Formula & Space group & Case & Theory & Result \\
\hline
TlInF6 & Pmn21, No. 31 & - & HSE06 with spin-orbit coupling where it matters & conduction-band effective mass 0.39 m0 \\
Zn6Mn5Ge3N14 & R3 & - & r²SCAN & incompressibility 172 GPa \\
Cu3ZrO4 & C2/m, No. 12 & - & r2SCAN+U & formation energy from the elements -1.8 eV/atom \\
chalcopyrite InGaP2 & - & temperature: 300 & Boltzmann equation in r2SCAN+rVV10 & average lattice thermal conductivity at 300 K (r2SCAN+rVV10) 40.9 W/(m K); lattice contribution to the thermal conductivity along the least conducting axis at 300 K, calculated by solving the BTE with the r²SCAN functional 37.66 W/(m K); ratio of maximum to minimum directional lattice thermal conductivity at 300 K from the Boltzmann transport equation with the r2SCAN functional 1.13; mean fractional phonon linewidth at T = 300 K from r²SCAN Boltzmann transport calculations 0.27 %; off-diagonal fraction κOD/κL at 300 K (BTE, r2SCAN) 0.38 % \\